DFT results

Si (silicon), C at an interstitial site neighboring H at an interstitial site (C_i–H_i), charge 0, spin 1/2, about C1 symmetry, nucleus: Si with 1 C at 1.84 Å and 2 Si at 2.28 Å, with the most spin by HSE06 → spin density integrated over the atom's Voronoi cell 0.429 electrons, s contribution to the site's PAW-sphere spin magnetisation 0.021 electrons, p-projected spin magnetization within the atom's PAW sphere 0.146 electrons, N_d↑ − N_d↓ in the atom's PAW sphere 0.001 electrons
4H-silicon carbide [P63mc, no. 186], Cu incorporated on the Si sublattice (CuSi), 4H polytype, charge -1, spin 1, on the hexagonal site of Si, about C3v symmetry, nucleus: Si with 4 C at 1.82 to 1.90 Å, 3.04 Å from the atom with the most spin, mean of 3 alike by HSE06 (remark: not fully relaxed) → spin density integrated over the atom's Voronoi cell 0.007 electrons, s contribution to the site's PAW-sphere spin magnetisation 0.001 electrons, p-projected spin magnetization within the atom's PAW sphere 0.004 electrons, N_d↑ − N_d↓ in the atom's PAW sphere 0.001 electrons
β-silicon nitride, Ti at an interstitial site (Ti_i), charge 0, spin 1, about Ci symmetry, nucleus: Ti with 6 N at 2.44 to 2.46 Å and 6 Si at 2.71 to 2.81 Å, part of the defect and with the most spin by HSE06 (remark: this charge is never the stable one) → spin density integrated over the atom's Voronoi cell 1.621 electrons, s contribution to the site's PAW-sphere spin magnetisation 0.029 electrons, p-projected spin magnetization within the atom's PAW sphere 0.006 electrons, N_d↑ − N_d↓ in the atom's PAW sphere 1.308 electrons
monoclinic hafnium oxide [P21/c, no. 14], Ti at an interstitial site (Ti_i), charge +3, spin 1/2, about C1 symmetry, nucleus: Hf with 7 O at 2.02 to 2.28 Å, 3.44 Å from the atom with the most spin by r²SCAN on HSE06 geometries → spin density integrated over the atom's Voronoi cell 0.003 electrons